| compound | case | theory | result |
|---|---|---|---|
| first intermediate in the aqueous cleavage of the Ge-Ge bond of Ge(OGeH3)2(GeH3)-GeH3 (a cluster model of germanium under its native oxide) by HF2⁻ | 3 further explicit waters, etchant at 1 mol/L, direct path with no adduct; at this point: with the bond broken and a new group on the center | ωB97M-V/SMD//B3LYP-D4 | q_IAO(central Ge) 1.35 e; q_IAO(leaving Ge) -0.40 e; Wiberg bond index (WBI) for the new Ge-F bond 0.58 |
| third intermediate in the aqueous oxidation of the Ge-Si bond of GeH2F-SiH3 (a cluster model of SiGe) by HO2⁻ | 3 further explicit waters, etchant at 1 mol/L, multistep oxidation; at this point: with the bond broken and nothing in its place | ωB97M-V/SMD//B3LYP-D4 | q_IAO(central Ge) 0.12 e; q_IAO(leaving Si) 1.01 e |
| third transition state in the aqueous cleavage of the Ge-Ge bond of Ge(GeH3)2(OH)-GeH3 (a cluster model of germanium) by HF with H3O⁺ | 3 further explicit waters, etchant at 1 mol/L, its parts already together, associative path; at this point: 2 H transfers | ωB97M-V/SMD//B3LYP-D4 | q_IAO(central Ge) 0.95 e; q_IAO(leaving Ge) -0.26 e |
| second intermediate in the aqueous oxidation of the Ge-Si bond of GeH2(OH)-SiH3 (a cluster model of SiGe) by H2O2 with HCl | 3 further explicit waters, etchant at 1 mol/L, its parts already together, multistep oxidation; at this point: with the bond broken and nothing in its place | ωB97M-V/SMD//B3LYP-D4 | q_IAO(central Ge) 0.11 e; q_IAO(leaving Si) 1.02 e |
| the third transition state in the aqueous cleavage of the Ge-Si bond of Ge(SiH3)2(OH)-SiH3 (a cluster model of SiGe) by OH⁻ with N(CH3)4⁺ | 3 further explicit waters, etchant at 1 mol/L, its parts already together, associative path; at this point: H transfer | ωB97M-V/SMD//B3LYP-D4 | q_IAO(central Ge) 0.82 e; q_IAO(leaving Si) 0.01 e |
| intermediate in the aqueous cleavage of the Ge-Ge bond of GeH(OH)2-GeH3 (a cluster model of germanium) by acid hydrolysis with H3O⁺ | 3 further explicit waters, etchant at 1 mol/L, direct path with no adduct; at this point: with the bond broken and a new group on the center | ωB97M-V/SMD//B3LYP-D4 | q_IAO(central Ge) 1.53 e; q_IAO(leaving Ge) -0.32 e |
| second intermediate in the aqueous cleavage of the Ge-Si bond of GeH3-SiH3 (a cluster model of SiGe) by F⁻ with NH4⁺ | 3 further explicit waters, etchant at 1 mol/L, its parts already together, direct path with no adduct; at this point: with the bond broken and a new group on the center | ωB97M-V/SMD//B3LYP-D4 | q_IAO(central Ge) 0.84 e; q_IAO(leaving Si) -0.28 e |
| fifth transition state in the aqueous cleavage of the Ge-N bond of GeF3-NHGe(OH)3 (a cluster model of the oxidised surface of a nitride of Ge) by acid hydrolysis with H3O⁺ | 3 further explicit waters, etchant at 1 mol/L, associative path; at this point: Ge-N breaks | ωB97M-V/SMD//B3LYP-D4 | q_IAO(central Ge) 1.90 e; q_IAO(leaving N) -0.96 e |